According to r2SCANh, rhombohedral Ba4Zr3O9(TeO3) [R3m, No. 160] has an energy of formation of -3.16 eV per atom.

According to DFT-r2SCAN, Al2TiO5 [P-1] has a density of 4.05 g/cm³, an energy above competing phases of 16 meV/atom and a cohesive energy of 6.56 eV/atom. As measured, Al2TiO5 (tialite, Cmcm) has a density of 3770 kg/m³.

According to DFT-PBEsol, the (110) surface plane of orthorhombic BiPd2RhTe2 [Pnma, No. 62] has a work function of 4.49 eV.

According to DFT-r2SCAN, monoclinic Ca2WTeO8 [P2/c, No. 13] has an energy of formation of -2.39 eV per atom.

At the DFT-r2SCAN level, hexagonal K2Nb6P3S6 [P63/mcm, No. 193] shows an energy of formation of -1.32 eV per atom.

According to DFT-r2SCAN, cubic NdPtSb [F-43m, No. 216] (elements: metals) (remark: another defect is cheaper) has an energy of the cheapest swap of two unlike atoms of 5.71 eV.

According to DFT-r2SCAN, CaCu5-type ThNi5 has a density of 10.60 g/cm³, an energy above competing phases of -55 meV/atom, a cohesive energy of 5.23 eV/atom and a states at Fermi level of 0.78 per eV per atom.

According to r2SCAN+rVV10, Ag [Pmm2] (no spin) has an energy of formation of 0.06 eV per atom.

According to DFT-r2SCAN, CaTi4Sn3O12 [Pmmn] has a mean surface energy of the equilibrium shape of 0.72 J/m², a share of the equilibrium shape on its main form of face of 37 %, a flatness of the equilibrium shape of 1.12, an elongation of the equilibrium shape of 1.19, a sphericity of the equilibrium shape of 0.87 and a formation energy of a 5 nm particle of -2.621 eV per atom.

According to DFT-r2SCAN, the (110) surface plane of monoclinic ZrSb2O7 [C2/c, No. 15] has an ionization potential of 7.56 eV.

According to DFT-r2SCAN, SrCa4O5 [C2/m] has a volume of 14.5 Å³ per atom.

According to DFT-r2SCAN, the (111) surface plane of cubic NiAlSi [F-43m, No. 216] (no spin) has a surface energy of 1.68 J/m².

At the r2SCAN+U level, triclinic K2FeSi3O9 [P-1, No. 2] shows a shear modulus of 35 GPa and a Young's modulus of 90 GPa.

According to DFT-r2SCAN, Sr2Al2Ge2Te [R-3m] has a shear modulus of 36 GPa and a Young's modulus of 88 GPa.

According to PBE0, NdTaO4 [P21/c] has an energy of formation of -3.35 eV per atom.

According to r2SCAN+rVV10, triclinic MgHg2Cd8RuS12 [P1, No. 1] has a shear modulus of 15 GPa and a Young's modulus of 43 GPa.